At the GGA-PBEsol level, orthorhombic La3Rh2InGa2 (Amm2, No. 38) shows an energy of formation of -0.65 eV per atom.
According to r²SCAN, tetragonal Mg4S2SeTe (P-4m2, No. 115) has an energy of formation of -1.42 eV per atom.
At the GGA-PBEsol level, tetragonal Li2MnCl4 (I-4, No. 82) shows an energy of formation of -1.48 eV per atom.
At the GGA-PBEsol level, Sr3PbO4 (Pm-3m) shows an energy of formation of -2.41 eV per atom.
According to HSE, cubic U3As4 (I-43d, No. 220) (remark: doubtful: it includes the strain energy of another functional's geometry) has an energy of formation of -1.24 eV per atom. As measured, it has a formation enthalpy of -720 kJ/mol (298 K).
According to r²SCAN, rhombohedral Sr2La2NiW2O12 (R-3m, No. 166) has an energy of formation of -2.94 eV per atom.
According to SevenNet-l3i5+D3(BJ) (machine-learned potential), monoclinic In3Ga4PAs6 (Cm, No. 8) has an energy of formation of -0.25 eV per atom.
At the HSE level, La4PS7 (P-4m2) shows an energy of formation of -1.86 eV per atom.
At the HSE level, orthorhombic PtBiSe (Pmn21, No. 31) (remark: doubtful: it includes the strain energy of another functional's geometry) shows an energy of formation of -0.41 eV per atom.
At the r²SCAN level, orthorhombic InGa3PNSb2 (Pmm2, No. 25) shows an energy of formation of -0.03 eV per atom.
According to GGA-PBEsol, Hf5CrN6 (C2/m) (remark: not the ground state; doubtful) has an energy of formation of -1.61 eV per atom.
At the PET-OMat-S (machine-learned potential) level, trigonal VMo2Se2Te4 (P3m1, No. 156) (remark: doubtful: it includes the strain energy of another functional's geometry) shows an energy of formation of -0.40 eV per atom.
According to GGA-PBEsol, monoclinic CuCd2InSe4 (Cm, No. 8) has an energy of formation of -0.45 eV per atom.
At the r²SCAN level, Mo2Ru3Ni3 (P-6m2) shows an energy of formation of -0.02 eV per atom.
According to GGA-PBEsol, InHOSe (P21/m) has an energy of formation of -0.98 eV per atom.
According to r²SCAN, CaLa5S8 (I-4) has an energy of formation of -2.50 eV per atom.
According to BEEF-vdW, AlGa3Sn4Se4 (Pm) (remark: doubtful: it includes the strain energy of another functional's geometry) has an energy of formation of -0.24 eV per atom.
According to r²SCAN, orthorhombic Cu2Au3Sb (Cmmm, No. 65) has an energy of formation of 0.09 eV per atom.
According to r²SCAN, Li2PtBr6 (Fm-3m) has an energy of formation of -0.92 eV per atom.
At the MACE-MPA-0 (machine-learned potential) level, monoclinic SiTe2 (P21/c, No. 14) (remark: doubtful: it includes the strain energy of another functional's geometry) shows an energy of formation of -0.06 eV per atom.
According to rev-vdW-DF2, Mo2SSe3 (Pmn21) has an energy of formation of -0.78 eV per atom.
According to r²SCAN, tetragonal Sc3Au2Hg (P4/mmm, No. 123) has an energy of formation of -0.76 eV per atom.
According to HSE, hexagonal K6AsBi (P-6m2, No. 187) has an energy of formation of -0.39 eV per atom.
According to GGA-PBEsol, tetragonal ScAuAg (I4mm, No. 107) has an energy of formation of -0.63 eV per atom.